First-principles data

We ran DFT (PBEsol) on the (100) IrTi2Si2 surface (space group P4/mbm, #127) (slab thickness = 6.1 Å) and found that its surface formation energy is 2.45 J/m2. We ran r2SCAN meta-GGA on the (11-20) GaZn2CuY4 surface (space group R-3m, #166) (slab thickness = 12.4 Å) and found that its surface formation energy is 1.13 J/m2. When the (100) Pd8Cr surface (space group I4/mmm, #139) (slab thickness = 8.2 Å) is calculated with HSE06 hybrid DFT (remark: not the ground state; doubtful: it includes the strain energy of another functional's geometry), the surface formation energy is 1.55 J/m2. When the (001) Sn2GaNb5 surface (space group C2/c, #15) (slab thickness = 11.5 Å) is calculated with rev-vdW-DF2 (remark: doubtful: it includes the strain energy of another functional's geometry), the surface formation energy is 1.93 J/m2. We ran HSE06 hybrid DFT on the (100) Ga4InAsSb4 surface (space group Imm2, #44) (slab thickness = 4.3 Å) and found that its surface formation energy is 0.42 J/m2. When the (100) Nb2TaAs surface (space group I-4, #82) (slab thickness = 10.3 Å) is calculated with HSE06 hybrid DFT (remark: doubtful: it includes the strain energy of another functional's geometry), the surface formation energy is 2.33 J/m2. We ran r2SCAN+rVV10 on the (001) NbO2 surface (space group P21/c, #14) (slab thickness = 10.1 Å) (remark: doubtful: it includes the strain energy of another functional's geometry) and found that its surface formation energy is 1.28 J/m2. We ran r2SCAN+SOC on the (100) surface of Ta2VRu5 (space group Pbam) (5.3 Å film) (remark: doubtful: it includes the strain energy of another functional's geometry) and found that its surface formation energy is 3.12 J/m2. When the (001) TiNa2O3 surface (space group C2/c, #15) (slab thickness = 7.5 Å) is calculated with PBEsol+U (remark: doubtful: it includes the strain energy of another functional's geometry), the surface formation energy is 1.06 J/m2. When the (010) surface of BaPt2InSn (space group P21/m) (4.7 Å film) is calculated with HSE06 hybrid DFT (remark: doubtful: it includes the strain energy of another functional's geometry), the surface formation energy is 0.68 J/m2. When the (010) Cd2MgS3 surface (space group Cmc21, #36) (slab thickness = 3.5 Å) is calculated with WC (remark: doubtful: it includes the strain energy of another functional's geometry), the surface formation energy is 0.43 J/m2. When the (100) InAg2Sr2 surface (space group P4/mbm, #127) (slab thickness = 8.1 Å) is calculated with r2SCAN meta-GGA, the surface formation energy is 0.65 J/m2. We ran DFT (PBEsol) on the (10-10) CaCsI3 surface (space group R-3c, #167) (slab thickness = 5.0 Å) and found that its surface formation energy is 0.16 J/m2. We ran HSE06 hybrid DFT on the (001) Mn2Rb3Br7 surface (space group I4/mmm, #139) (slab thickness = 13.6 Å) (remark: not the ground state) and found that its surface formation energy is 0.07 J/m2. When the (10-10) Ga3Ni2RhZr3 surface (space group P-62m, #189) (slab thickness = 12.0 Å) is calculated with r2SCAN meta-GGA, the surface formation energy is 2.28 J/m2. We ran MACE-MPA-0 (machine-learned potential) on the (001) surface of CrNi4 (space group I4/m) (5.2 Å film) and found that its surface formation energy is 2.49 J/m2. When the (111) ReRb2I6 surface (space group Fm-3m, #225) (slab thickness = 6.5 Å) is calculated with DFT-LDA (remark: not the ground state; doubtful: it includes the strain energy of another functional's geometry), the surface formation energy is 0.09 J/m2. We ran DFT-LDA on the (11-20) PtRbCsC2 surface (space group P3m1, #156) (slab thickness = 11.0 Å) (remark: doubtful: it includes the strain energy of another functional's geometry) and found that its surface formation energy is 0.32 J/m2. We ran AM05 on the (001) surface of GeSiO4 (space group P21/c) (4.7 Å film) (remark: doubtful: it includes the strain energy of another functional's geometry) and found that its surface formation energy is 1.19 J/m2. We ran rev-vdW-DF2 on the (100) surface of CuAl8 (space group I4/mmm) (8.4 Å film) (remark: doubtful: it includes the strain energy of another functional's geometry) and found that its surface formation energy is 1.11 J/m2. We ran r2SCAN meta-GGA on the (110) MoTiN surface (space group I41md, #109) (slab thickness = 4.4 Å) and found that its surface formation energy is 2.86 J/m2. We ran r2SCAN meta-GGA on the (001) PtRu6Nb5 surface (space group Immm, #71) (slab thickness = 6.3 Å) and found that its surface formation energy is 2.72 J/m2. When the (010) surface of Hg2Zn2S3Se (space group Cm) (6.0 Å film) is calculated with HSE06 hybrid DFT, the surface formation energy is 0.27 J/m2. When the (11-20) surface of KNaHg2Br6 (space group R-3) (10.7 Å film) is calculated with PET-MAD-S 1.6 (machine-learned potential) (remark: doubtful: the cells may differ in a second way, such as a distortion that only some of them made, so their differences needn't come from the stated change), the surface formation energy is 0.10 J/m2. We ran DFT (PBEsol) on the (11-20) In5NP4 surface (space group R3m, #160) (slab thickness = 4.0 Å) and found that its surface formation energy is 0.49 J/m2. We ran DFT (PBEsol) on the (010) Ni2WTiSi2 surface (space group P21/m, #11) (slab thickness = 5.4 Å) and found that its surface formation energy is 2.87 J/m2. We ran SevenNet-0 (machine-learned potential) on the (100) Ce2LiO3H surface (space group Immm, #71) (slab thickness = 6.9 Å) and found that its surface formation energy is 0.90 J/m2. We ran PET-OMAD-S (machine-learned potential) on the (110) Heusler InPd2Zr surface (slab thickness = 9.2 Å) and found that its surface formation energy is 1.36 J/m2. When the (001) surface of Pt6Ni5P (space group Immm) (5.7 Å film) is calculated with r2SCAN meta-GGA, the surface formation energy is 2.28 J/m2. We ran DFT-LDA on the (10-10) D019 Ir3W surface (space group P63/mmc, #194) (slab thickness = 14.3 Å) (remark: doubtful: it includes the strain energy of another functional's geometry) and found that its surface formation energy is 3.90 J/m2. When the (010) ordered Cd0.5Hg0.5Se surface (space group Cm, #8) (slab thickness = 10.8 Å) is calculated with HISS (remark: doubtful: it includes the strain energy of another functional's geometry), the surface formation energy is 0.28 J/m2. We ran DFT (PBEsol) on the (010) Cu2Au4Ba3 surface (space group C2/m, #12) (slab thickness = 4.6 Å) and found that its surface formation energy is 0.81 J/m2.